Calculated properties

* amorphous SiO2 (4.1 OH/nm²), etch step (*O)2SiF2 + HF(g) + H2O(g) → (*O)SiF3 + *OH + H2O(g) (HF breaking the Si-O back bond, with H2O as the proton's relay), at a site where one Si atom starts bonded to F at 1.58, F at 1.58, O at 1.59, O at 1.61 Å, 1.45 nm² cell: ωB97M-V//r2SCAN+rVV10 (remark: not checked against measurements; one patch of a glass that a learned potential made; one site of one small amorphous model; the reference surface relaxed to a lower form; the surface is metastable, as it has a lower form) pre-reaction coadsorption energy of both molecules, negative when bound -1.16 eV, energy change of reaction, separated reactants to products after desorption -0.33 eV, overall reaction energy at the most favorable site found, separated reactants to separated products -0.48 eV, final-state energy before desorption, relative to the separated reactants -1.02 eV